First-principles data

| compound | symmetry | system | functional | remark | calculated band gap [eV] |
|---|---|---|---|---|---|
| IrNi5 | P-62m | - | AM05 | - | 0.0 |
| Zr2AuNiCu2In2 | P-4m2, #115 | - | r²SCAN+rVV10 | - | 0.0 |
| Cs4IrS4 | C2/m | +3% uniaxial strain along [100] | revPBE0 | not the ground state | 1.6 |
| LuV4Cu3O12 | Im-3, #204 | - | r2SCAN | - | 0.0 |
| SnAs4Se7 | P-3m1, #164 | uniaxial strain ε = +2.4% along [11-20] | SCAN | - | 0.3 |
| YTeF | P63/mmc | - | r2SCAN | - | 0.9 |
| CdPb3SSe3 | Immm | Imm2 order with 42% unlike pairs | MS2 | - | 0.3 |
| Hf4BP3 | Pm-3m, #221 | under an applied pressure of 4.5 GPa | HSE12s | - | 0.0 |